First-principles data

We ran a calculation of masses (PBEsol's bands fitted to HSE06's, with spin-orbit coupling) on monoclinic NaSbS2 (C2/c) (carriers: both) and found that its least vertical distance from the electrons' band to the next, near its edge, in HSE06 is 0.00 eV, its mean hole mass in HSE06 is 0.38 mₑ, its hole mass in HSE06, in the lightest direction is 0.26 mₑ, its hole mass in HSE06, in the heaviest direction is 0.85 mₑ, its density-of-states mass of the holes in HSE06 is 0.40 mₑ and its assured density-of-states mass of the holes in HSE06 is 0.40 mₑ.